* m-hafnium dioxide, B_{Hf}, net charge +3, off-centre B in the optimised geometry, akin to an interstitial with an adjacent vacancy: DFT (r2SCAN) shortest B–O distance among the neighbors of B and of its initial site 1.38 Å, B–O stretching force constant for the nearest O among the neighbors of B and of its initial site 21.2 eV/Å², 2nd shortest B–O distance, counting neighbors of B and of its unrelaxed position 1.41 Å, B–O bond-stretching force constant k (2nd closest O among the neighbours of B and of its original site) 18.0 eV/Å², interatomic distance from B to its 3rd nearest O among the neighbours of B and of its original site 1.43 Å, radial force constant for the 3rd shortest B–O contact (counting O atoms neighbouring B or its unrelaxed site) 13.9 eV/Å²